TiGeSi2N4O2 (space group P1) | SevenNet-l3i5 (machine-learned potential) | shear modulus (Hill average) 55.47 GPa | Young's modulus (Hill average) 138.8 GPa | highest zone-centre vibration of the computed cell 941.6 cm⁻¹ | energy of mixing from GeSiN2O and TiSiN2O in the P21 structure 13.02 meV/atom | Poisson's ratio (Hill average) 0.252 | longitudinal speed of sound in a polycrystal 7.230 km/s
Sn3S5Se (space group R3) | PBE+D3(BJ) | lattice constant a 6.400 Å | lattice constant c 17.55 Å | density 4.765 g/cm³ | mean distance to the nearest neighbour 2.595 Å | mean spacing of the layers 5.849 Å
corderoite (Hg3S2Cl2) (space group I213), Se substituting for S, 1 in 8 | PBE | substitution energy -0.12 eV
MoWN2 (space group P63/mmc, no. 194), Zr substitutional on W, 1-in-8 replacement | r²SCAN (remark: doubtful: it includes the strain energy of another functional's geometry) | substitution energy -2.93 eV
TaNbC2 (space group C2/m), (100) surface, 17.8 Å film | RPBE | work function 3.31 eV
Cs2AgInBr3Cl3 (space group Fmm2), neutral In interstitial, 30-atom cell, from the pure elements | PBEsol | defect formation energy 1.22 eV
RuO2 (ruthenia) (space group P42/mnm, no. 136), Al substitutional on Ru, 1-in-8 replacement | r²SCAN (remark: doubtful: it includes the strain energy of another functional's geometry) | substitution energy -4.56 eV
TiAs (titanium monoarsenide) (space group P63/mmc, no. 194) | SevenNet-0 (machine-learned potential) | volume 17.5 Å³/atom